{"formula": "amorphous InGaZnO4 cooled from the melt at 3 K/ps", "case": "In atom (bonded to 6 O; 3.60 Å from the defect) at interstitial H (charge +1; as a hydroxyl; nearest metals In at 2.5 Å, In at 2.7 Å, In at 2.7 Å, Zn at 2.7 Å and Ga at 2.7 Å)", "xc": "r2SCAN", "remark": "such values missed their lab check, which had only other elements; a learned potential made the glass", "quadrupole coupling C_Q of ¹¹⁵In [MHz]": 181, "field-gradient asymmetry η": 0.68}
{"formula": "amorphous In-Ga-Zn oxide (In:Ga:Zn = 3:1:2)", "case": "In atom (bonded to 5 O at 2.04 to 2.21 Å), defect-free, quenched sample 3", "xc": "HSE06 on r2SCAN geometries", "remark": "such values missed their lab check, which had only other elements; a learned potential made the glass; the sign means little, as η is near 1", "quadrupole coupling C_Q of ¹¹⁵In [MHz]": -302}